Computed values

We ran SevenNet-0 (machine-learned potential) on Al2AsSb (R3m) (under uniaxial strain of +2% in the [11-20] direction) and found that its energy relative to the unstrained cell is 1.812 meV/atom and its uniaxial stress, positive in tension is 1.091 GPa.
When Zn5S3SeTe (R3m) (-3.6% biaxial (0001) strain at constant perpendicular cell length) is calculated with MACE-MPA-0 (machine-learned potential), the energy relative to the unstrained cell is 27.12 meV/atom and the mean in-plane stress, positive in tension is -5.852 GPa.
We ran MACE-MPA-0 (machine-learned potential) on CaMnBi2 (P4/nmm) ([110], [001] shear strain component = +4.5%) (remark: not the ground state) and found that its energy relative to the unstrained cell is 3.453 meV/atom and its shear stress is 0.875 GPa.
We ran CHGNet 0.3.0 (machine-learned potential) on a 2D slab of HfSnS2Se2 (in-plane strain: +1.5%, biaxial) and found that its energy relative to the unstrained cell is 1.814 meV/atom and its mean in-plane stress, positive in tension is 0.466 N/m.